We ran transition-state theory on r2SCAN+rVV10 on the etch step (*N)2(*NH)SiF + CF4(g) → (*N)2SiF2 + *NH(CF3) (CF4 breaking the Si-N back bond (to *NH)) on β-Si3N4(0001) slab covered with 6.0 F/nm² and 6.0 NH/nm² (1.50 nm² cell) (remark: this method missed its lab check on barriers; a structure isn't fully relaxed) and found that its log10 of the rate of crossing the barrier in s⁻¹ (from the gas at 1 Torr, per free site, 25 °C) is -69.6, its log10 of the rate of crossing the barrier in s⁻¹ (from the gas at 1 Torr, per free site, 250 °C) is -39.1, its log10 of the rate of crossing the barrier in s⁻¹ (from the gas at 1 Torr, per free site, 600 °C) is -22.6, its log10 of the rate constant of crossing the barrier in s⁻¹ (from the adsorbed state, 25 °C) is -63.6, its log10 of the rate constant of crossing the barrier in s⁻¹ (from the adsorbed state, 250 °C) is -31.5 and its log10 of the rate constant of crossing the barrier in s⁻¹ (from the adsorbed state, 600 °C) is -14.4.
We ran r2SCAN+rVV10 on the reaction Si-O + HCl → Si-Cl + H-O of one molecule with one Si-O bond in densified amorphous SiO2 network (at one 1.62 Å bond picked as typical, with the attacked Si bonded to 4 O, and the leaving O to 2 Si at an angle of 137° to the bond, in the product) (remark: the glass is a bond-switching model) and found that its distance from the attacked Si to the leaving O is 2.29 Å, its distance from the attacked Si to the molecule's Cl is 2.06 Å, its distance from the molecule's Cl to the transferred H is 3.48 Å and its distance from the leaving O to the transferred H is 0.97 Å.
When Y on Ca's site next to a vacancy of F in CaF2 in Fm-3m (charge 0, atom: F with 1 Y at 2.32 Å and 3 Ca at 2.40 to 2.41 Å, 2.3 Å from the defect) is calculated with r2SCAN ΔSCF (remark: such values missed their lab check, which had only other elements), the core-level F 1s binding-energy shift (relative to the perfect crystal) is 0.22 eV, the initial-state part of the F 1s shift (relative to the perfect crystal) is 0.39 eV and the final-state (screening) part of the F 1s shift (relative to the perfect crystal) is -0.17 eV.
When C on O's site next to La on Hf's site in monoclinic HfO2 in P21/c (charge +3, at a 3-fold site of O, C1 symmetry, local vibrational mode: the highest of 3, mainly a stretch of O-C) is calculated with r2SCAN (remark: its lab check passed, but had no case like this), the harmonic wavenumber is 1322 cm-1, the harmonic wavenumber (¹³C in place of ¹²C at the defect's C) is 1291 cm-1 and the harmonic wavenumber (¹⁸O in place of ¹⁶O at an O 1.30 Å from the defect's C) is 1297 cm-1.
We ran r2SCAN with a full core hole on an O atom (of a hydroxyl; neighbours Ga at 1.87 Å (which has 4 O), Ga at 2.05 Å (5 O); H at 0.997 Å; 1.0 Å from the defect) at interstitial H (charge +1; as a hydroxyl; nearest metals Ga at 2.2 Å, Ga at 2.5 Å, Ga at 2.7 Å, In at 2.8 Å and Ga at 3.3 Å) in amorphous mixed oxide of indium, gallium and zinc in the atomic proportions 2:2:1 (remark: such values missed their lab check; a learned potential made the glass) and found that its shift of the onset of the O K-edge absorption (relative to the same atom without the defect) is 1.57 eV and its shift of the centroid of the O K-edge absorption (relative to the same atom without the defect) is 0.96 eV.
When the reaction ZrBr4(g) + 13/6 [AlI3]2(g) + 13/2 H2(g) → ZrAl3(s) + 4/3 AlBr3(g) + 13 HI(g) is calculated with optB88-vdW//rev-vdW-DF2 (remark: this method missed its lab check, putting depositions too far uphill), the electronic reaction energy is 14.54 eV, the reaction free energy with each gas at 1 bar (200 °C) is 10.79 eV, the reaction free energy with each gas at 1 bar (300 °C) is 10.11 eV and the reaction free energy with each gas at 1 bar (400 °C) is 9.44 eV.
When the reaction RhCl(CO)2* → RhCl(CO)* + CO* on Al/Rh-terminated RhAl(110) precovered with 15.8 Al per nm² (1.01 nm² cell) is calculated with rev-vdW-DF2 (remark: this method missed its lab check on clean surfaces' barriers; the barrier may be far too high, as the path may not begin at the reactant's lowest pose; the saddle has no imaginary mode on a rigid slab; the surface itself rearranges), the energy of the transition state relative to the gas-phase reactant is -3.49 eV.
We ran r2SCAN ΔSCF on Ga on Al's site next to Ge on Al's site in wurtzite AlN in P63mc (charge +1, atom: Ga with 4 N at 1.93 to 1.98 Å, part of the defect) (remark: such values missed their lab check, which had only other elements) and found that its core-level Ga 2p binding-energy shift (relative to Ga on Al's site at charge 0) is 0.57 eV, its initial-state part of the Ga 2p shift (relative to Ga on Al's site at charge 0) is 0.58 eV and its final-state (screening) part of the Ga 2p shift (relative to Ga on Al's site at charge 0) is -0.01 eV.
We ran RPBE//rev-vdW-DF2 on CHOH adsorbate on Ru(10-15) predosed with 1.2 dmpd per square nanometre (1.69 nm² cell, dmpd: 2,4-dimethylpentadienyl) (remark: the same calculation in rev-vdW-DF2 missed its lab check on clean surfaces; the clean surface's cell may differ in width) and found that its change in adsorption energy from the clean surface (positive if weaker) is 0.00 eV.
We ran ωB97X-D3(BJ) on the pre-reaction complex of the gas-phase protolysis HfI4 + CH3CH2OH → Hf(CH3CH2O)I3 + HI (singlet) and found that its H-I distance (bond that the reaction forms) is 2.79 Å and its H-I Mayer bond order (bond that the reaction forms) is 0.04.
When an O vacancy near the interface of amorphous SiO2 on β-Ga2O3(-201) (5.1 Å into the amorphous SiO2 from interface 1, total charge 0, reaction: Si-Si + H2O → Si-OH + H-Si) is calculated with r2SCAN + harmonic transition-state theory (remark: one path at one site in one model; an end point may not be fully relaxed; the path dips below its end; only H's modes are counted, with one too many at the saddle; no tunnelling; not checked against measurements), the kinetic isotope effect on the reverse rate, hydrogen over deuterium (at 125 °C) is 1.2 and the kinetic isotope effect on the reverse rate, hydrogen over deuterium (at 400 °C) is 1.1.
We ran r2SCAN ΔSCF on a Hf atom (bonded to 6 O at 1.91 to 2.25 Å and 1 Cl at 2.42 Å; bonded to the added Cl; 3.0 Å into the orthorhombic Hf0.5Zr0.5O2 from the electrode's outer plane that the polarization points towards) at Cl on O's site (1.5 Å into the orthorhombic Hf0.5Zr0.5O2 from the electrode's outer plane that the polarization points towards) in a stack of orthorhombic Hf0.5Zr0.5O2 between TiN(111) electrodes with 5.6 more O per nm² (remark: atoms' shifts narrowly missed their lab check; one small model of the interface; the oxide has a head-to-head domain wall; a final state screened by an electron from the metal, up to 1 eV under the poorly screened one; the oxide's binding energies are probably too high) and found that its difference of the Hf 4f binding energy from that of gaseous HfF4 (the solid's counted from the Fermi level, and the gas's from the vacuum level) is -8.26 eV.